Computed values

| Compound | Space group | Method | Result |
|---|---|---|---|
| tetragonal Y2MnGa10 | #139 | r2SCAN meta-GGA | plasma frequency ω_p 3.97 eV; Fermi velocity v_F (rms) 6.46 ×10⁵ m/s; product of resistivity and mean free path 22.9 ×10⁻¹⁶ Ω m²; ħω_p,min 3.04 eV; maximum plasma frequency 4.36 eV; ρλ product along the best axis 20.5 ×10⁻¹⁶ Ω m² |
| hexagonal Nb2Mn3Fe | #194 | r2SCAN meta-GGA | plasma frequency ω_p 1.98 eV; Fermi velocity v_F (rms) 1.66 ×10⁵ m/s; product of resistivity and mean free path 22.6 ×10⁻¹⁶ Ω m²; ħω_p,min 1.84 eV; maximum plasma frequency 2.25 eV; ρλ product along the best axis 17.9 ×10⁻¹⁶ Ω m² |
| tetragonal CrFe | #129 | r2SCAN meta-GGA | plasma frequency ω_p 3.67 eV; Fermi velocity v_F (rms) 3.25 ×10⁵ m/s; product of resistivity and mean free path 12.7 ×10⁻¹⁶ Ω m²; ħω_p,min 2.84 eV; maximum plasma frequency 4.01 eV; ρλ product along the best axis 11.0 ×10⁻¹⁶ Ω m² |
| tetragonal Ba2Zn3In4Sn | #115 | r2SCAN meta-GGA | plasma frequency ω_p 4.14 eV; Fermi velocity v_F (rms) 6.77 ×10⁵ m/s; product of resistivity and mean free path 20.8 ×10⁻¹⁶ Ω m²; ħω_p,min 2.70 eV; maximum plasma frequency 4.69 eV; ρλ product along the best axis 16.6 ×10⁻¹⁶ Ω m² |
| orthorhombic Zr2RhAl | #38 | r2SCAN meta-GGA | plasma frequency ω_p 3.39 eV; Fermi velocity v_F (rms) 3.46 ×10⁵ m/s; product of resistivity and mean free path 16.0 ×10⁻¹⁶ Ω m²; ħω_p,min 2.65 eV; maximum plasma frequency 3.98 eV; ρλ product along the best axis 13.0 ×10⁻¹⁶ Ω m² |
| trigonal IrTeSe | #156 | r²SCAN+rVV10 | plasma frequency ω_p 4.71 eV; Fermi velocity v_F (rms) 5.30 ×10⁵ m/s; product of resistivity and mean free path 12.9 ×10⁻¹⁶ Ω m²; ħω_p,min 3.74 eV; maximum plasma frequency 5.13 eV; ρλ product along the best axis 11.0 ×10⁻¹⁶ Ω m² |
| tetragonal La2AuGa12 | #125 | r2SCAN meta-GGA | plasma frequency ω_p 3.64 eV; Fermi velocity v_F (rms) 6.28 ×10⁵ m/s; product of resistivity and mean free path 25.9 ×10⁻¹⁶ Ω m²; ħω_p,min 2.58 eV; maximum plasma frequency 4.07 eV; ρλ product along the best axis 21.3 ×10⁻¹⁶ Ω m² |
| tetragonal MgNi15Sn4 | #123 | r2SCAN meta-GGA | plasma frequency ω_p 2.24 eV; Fermi velocity v_F (rms) 1.97 ×10⁵ m/s; product of resistivity and mean free path 24.0 ×10⁻¹⁶ Ω m²; ħω_p,min 1.64 eV; maximum plasma frequency 2.49 eV; ρλ product along the best axis 19.6 ×10⁻¹⁶ Ω m² |
| tetragonal Hf4FeSi | #124 | r2SCAN meta-GGA | plasma frequency ω_p 2.54 eV; Fermi velocity v_F (rms) 2.91 ×10⁵ m/s; product of resistivity and mean free path 25.6 ×10⁻¹⁶ Ω m²; ħω_p,min 1.96 eV; maximum plasma frequency 3.41 eV; ρλ product along the best axis 16.2 ×10⁻¹⁶ Ω m² |
| Mg4InSn3 | Pmmm | r2SCAN meta-GGA | plasma frequency ω_p 8.56 eV; Fermi velocity v_F (rms) 13.2 ×10⁵ m/s; product of resistivity and mean free path 9.26 ×10⁻¹⁶ Ω m²; ħω_p,min 7.69 eV; maximum plasma frequency 9.09 eV; ρλ product along the best axis 8.56 ×10⁻¹⁶ Ω m² |
| tetragonal Ca2RhIn8 | #123 | r2SCAN meta-GGA | plasma frequency ω_p 4.86 eV; Fermi velocity v_F (rms) 7.58 ×10⁵ m/s; product of resistivity and mean free path 16.8 ×10⁻¹⁶ Ω m²; ħω_p,min 3.98 eV; maximum plasma frequency 5.25 eV; ρλ product along the best axis 14.8 ×10⁻¹⁶ Ω m² |
| Y2NbRh5Ga2 | P4/mbm | r2SCAN meta-GGA | plasma frequency ω_p 3.59 eV; Fermi velocity v_F (rms) 4.78 ×10⁵ m/s; product of resistivity and mean free path 19.0 ×10⁻¹⁶ Ω m²; ħω_p,min 1.83 eV; maximum plasma frequency 5.66 eV; ρλ product along the best axis 7.83 ×10⁻¹⁶ Ω m² |
| BaPdAuGe2 | P4/nmm | r2SCAN meta-GGA | plasma frequency ω_p 4.48 eV; Fermi velocity v_F (rms) 5.64 ×10⁵ m/s; product of resistivity and mean free path 14.9 ×10⁻¹⁶ Ω m²; ħω_p,min 2.48 eV; maximum plasma frequency 5.20 eV; ρλ product along the best axis 11.3 ×10⁻¹⁶ Ω m² |
| RhPtSi | F-43m | r2SCAN meta-GGA | plasma frequency ω_p 7.19 eV; Fermi velocity v_F (rms) 9.67 ×10⁵ m/s; product of resistivity and mean free path 9.44 ×10⁻¹⁶ Ω m² |
| tetragonal Ni2CuGa2 | #127 | r2SCAN meta-GGA | plasma frequency ω_p 5.33 eV; Fermi velocity v_F (rms) 5.74 ×10⁵ m/s; product of resistivity and mean free path 11.2 ×10⁻¹⁶ Ω m²; ħω_p,min 4.94 eV; maximum plasma frequency 6.03 eV; ρλ product along the best axis 7.07 ×10⁻¹⁶ Ω m² |
| tetragonal Ag2CuSbSe4 | #121 | r²SCAN+rVV10 | plasma frequency ω_p 1.00 eV; Fermi velocity v_F (rms) 2.86 ×10⁵ m/s; product of resistivity and mean free path 147 ×10⁻¹⁶ Ω m²; ħω_p,min 0.89 eV; maximum plasma frequency 1.06 eV; ρλ product along the best axis 141 ×10⁻¹⁶ Ω m² |